First-principles data

According to r²SCAN+rVV10 with HSE06 band edges, a RbYS2(10-11)/Si(100) stack has a ΔEv (film relative to the substrate) of -1.71 eV and a ΔEc (film relative to the substrate) of 0.392 eV.
According to r²SCAN+rVV10, PrCd(110)/NdCd(110) has a work of separation (WoS) of 2.02 J/m^2, a shortest interfacial contact distance of 3.34 Å and a contact potential difference Φ(film) − Φ(substrate) of -0.0341 eV.
At the r²SCAN+rVV10 level, TiSb2(112)/Nb2O5(100) shows a shortest interfacial contact distance of 1.92 Å and an interface dipole potential of -0.377 eV.
At the r²SCAN+rVV10 level, NaNO3(10-14)/Al2Ge2O7(100) shows a work of separation (WoS) of 0.311 J/m^2, a shortest interfacial contact distance of 2.15 Å and an interface dipole potential of -0.0421 eV.
At the r²SCAN+rVV10 with HSE06 band edges level, Pm-3m ScPt(110) on I-42d CuAlS2(101) (remark: this method failed a lab check: a barrier's change between two metals on one substrate) shows a Schottky barrier height for electrons of 1.48 eV and a Schottky barrier height for holes of 1.66 eV.
According to r²SCAN+rVV10, Hf(10-11)/Be(10-10), fit 2 has a work of separation (WoS) of 3.77 J/m^2, a shortest interfacial contact distance of 2.42 Å and a contact potential difference Φ(film) − Φ(substrate) of -0.539 eV.
According to r²SCAN+rVV10, Al(111)/VIr3(111) has a work of separation (WoS) of 5.06 J/m^2, a shortest interfacial contact distance of 2.56 Å and a contact potential difference Φ(film) − Φ(substrate) of -1.36 eV.
At the r²SCAN+rVV10 with HSE06 band edges level, 1L GeSe supported on Co(0001) (remark: the sheet didn't stay whole; this method failed a lab check: a barrier's change between two contacts, against spectra) shows a Schottky barrier height for electrons of 0.972 eV and a Schottky barrier height for holes of 0.898 eV.
According to r²SCAN+rVV10 with HSE06 band edges, a HgCdTe2(100) [zincblende (110)]/cubic CdS(110) stack has a ΔEv (film relative to the substrate) of 1.15 eV and a ΔEc (film relative to the substrate) of -0.525 eV.
At the r²SCAN+rVV10 with HSE06 band edges level, rhombohedral LaAlO3(10-14) with a HfSi2(001) overlayer (remark: this method failed a lab check: a barrier's change between two metals on one substrate) shows a Schottky barrier height for electrons of 1.18 eV and a Schottky barrier height for holes of 4.06 eV.
At the DFT (r2SCAN) level, the (221) face of Ni3FeS4 (P-43m) shows a surface energy γ of 0.69 J/m^2.
At the HSE06 + SOC level, InAs/In0.75Al0.25As0.875P0.125 (substrate: InAs(001)) shows a ΔEc (second layer relative to the first layer) of 0.378 eV, a ΔEv (first layer relative to the second layer) of 0.0775 eV, a calculated band gap of the first layer of 0.300 eV and a calculated band gap of the second layer of 0.755 eV.
According to DFT (r2SCAN), the (113) face of Co6InGe (P4/mmm) has a surface energy γ of 1.70 J/m^2.
At the r²SCAN+rVV10 with HSE06 band edges level, an YF3(101)/BiF3(101) stack shows a ΔEv (film relative to the substrate) of -1.42 eV and a ΔEc (film relative to the substrate) of 3.13 eV.
According to r²SCAN with HSE06 band edges, a Fe3Tc/Al2O3 gate stack (remark: a learned potential made the glass; doubtful) has a Schottky barrier height for holes of 4.04 eV.
At the r²SCAN+rVV10 with HSE06 band edges level, a Sr2ZnN2(001)/Ge(100) stack, fit 4 shows a ΔEv (film relative to the substrate) of -0.593 eV and a ΔEc (film relative to the substrate) of 0.357 eV.
According to r²SCAN+rVV10, PbCl2(100)/Si(111), fit 3 has a shortest interfacial contact distance of 2.14 Å.
At the r²SCAN+rVV10 level, Pm-3m YMg(100) on P42/mnm GeO2(100) shows a shortest interfacial contact distance of 2.13 Å and an interface dipole potential of -2.39 eV.
According to r²SCAN+rVV10, 1L PdS2 supported on Sb(0001) has an energy per unit area to separate the interface into unrelaxed slabs of 0.337 J/m^2, an interlayer spacing at the contact of 2.85 Å, a contact work function of 4.41 eV and a sheet-induced vacuum level shift of 0.107 eV.
At the r²SCAN+rVV10 level, AlGa3N4(010) [wurtzite (11-20)]/InGaP2(100) [zincblende (110)] shows a work of separation (WoS) of 1.21 J/m^2, a shortest interfacial contact distance of 1.79 Å and an interface dipole potential of -0.380 eV.
According to DFT (r2SCAN), WSi2 on top of InP(001) has an interface energy of 1.66 J/m^2.
According to r²SCAN+rVV10, Fm-3m ScSe(100) on Imma Zn2SnO4(001) [spinel (100)] (remark: this method failed a lab check: work of separation) has a work of separation (WoS) of 2.25 J/m^2.
At the r²SCAN+rVV10 with HSE06 band edges level, a KCl(110)/Cu2O(110) stack shows a ΔEv (film relative to the substrate) of -3.78 eV and a ΔEc (film relative to the substrate) of 0.865 eV.
According to r²SCAN+rVV10 with HSE06 band edges, a Ca4P2O(001)/TaON(11-1) stack has a ΔEv (film relative to the substrate) of 2.22 eV and a ΔEc (film relative to the substrate) of 1.18 eV.